DFT results

- Sc3Ga4 (I4/mmm): r²SCAN mean interband ε2 from 800 to 2500 nm 22
- Y3IrAl3Sn2 (P-62m): r²SCAN mean interband ε2 from 800 to 2500 nm 11